We ran r2SCAN ΔSCF on r2SCAN+rVV10 geometries on a surface Hf atom (bonded to 4 F and 4 O; 2.2 Å below the adsorbate-free surface's top heavy atom; one of 2 alike) beside intact adsorbed CoCp(CO)2 on HfO2(-111) (monoclinic, fluorinated, F coverage 18.3 nm⁻²) (surface concentration Γ = 0.76 nm⁻²) (remark: its lab check passed, but had no case like this; the surface is metastable, as it has a lower form; its calibration, in a metal, may not carry over; a bond of the surface opens; less sure, as electrons probably drifted into a level that the hole pulls down; less sure for a transition metal in a compound) and found that its Hf 4f7/2 core ionization energy (relative to the vacuum level of the surface with no adsorbate, calibrated using one experimental peak) is 24.76 eV.